RPBE run on Σ3 (44-5)/(-2-27) [1-10] asymmetric tilt GB in bcc W (remark: the same calculation in r2SCAN missed its lab check) finished: grain boundary energy per unit area = 1.072 J/m2
transition-state theory on r2SCAN+rVV10 run on lone Ir adatom at a B-type step edge on the Ir(111) surface (remark: this method missed its lab check on barriers) finished: Γ_hop per path for step descent at 25 °C = 460000 s⁻¹, Γ_hop per path for step descent at 100 °C = 9.5e+06 s⁻¹, Γ_hop per path for step descent at 250 °C = 3e+08 s⁻¹, Γ_hop per path for step descent at 400 °C = 2.1e+09 s⁻¹
HSE06 run on β-Si3N4 (P63/m), interstitial H next to interstitial H, charge -1, spin 1/2, about Cs symmetry, nucleus: Si with 4 N at 1.74 to 1.85 Å, with the most spin, mean of 2 alike (remark: this charge is never the stable one; the isotropic part lacks core polarization) finished: smallest-magnitude principal value of the ²⁹Si hyperfine tensor = -55.4 MHz, ²⁹Si principal hyperfine coupling constant (intermediate in magnitude) = -55.5 MHz, largest-magnitude principal value of the ²⁹Si hyperfine tensor = -128 MHz
PW6B95-D3(BJ)//ωB97X-D3(BJ) run on gas-phase reaction SiCl(CH3)3 + SiF(OSiH3)3 → SiF(CH3)3 + SiCl(OSiH3)3, second reactant: a molecular model of a fluoride; surface modeled: silica (remark: not checked against measurements) finished: ΔH‡(298 K) relative to separated reactants on the singlet surface = 142.5 kJ/mol
r²SCAN run on a-In-Zn-O (cation ratio In:Zn = 5:1), O atom (bonded to 3 In at 2.06 to 2.18 Å) (the higher in coupling of 2 such), defect-free quenched configuration #2 (remark: such values missed their lab check; a learned potential made the glass) finished: ¹⁷O quadrupole coupling constant (C_Q) = 4.94 MHz, ηQ = 0.28
RPBE//rev-vdW-DF2 run on reaction MoOCl4(g) + 2 SiH(CH3)3(g) → Mo(s) + 2 SiCl2(g) + CO(g) + 5/2 H2(g) + 5 CH3(g) (remark: this method missed its lab check, putting depositions too far uphill) finished: electronic reaction energy ΔEr = 13.13 eV, free energy change of the reaction at 200 °C, 1 bar of each gas = 6.88 eV, free energy change of the reaction at 300 °C, 1 bar of each gas = 5.78 eV, free energy change of the reaction at 400 °C, 1 bar of each gas = 4.69 eV
rev-vdW-DF2 run on MoSe2 (bottom)/H-WSTe (top) bilayer with AbA BaB stacking and Te-W-S planes in ascending order, stacking listed bottom to top, anions in uppercase, layers strained to a common in-plane lattice constant (remark: not checked against measurements) finished: calculated electronic band gap = 0.64 eV
r2SCAN on r2SCAN+rVV10 geometries run on gaseous 2,4-dimethyl-1,3-pentadiene (Hdmpd), C atom (bonded to H and 2 C), single molecule in vacuum finished: C Bader charge (ground state) = -0.07 e, Bader atomic charge q(C) in the core-hole final state, hole charge counted = -1.22 e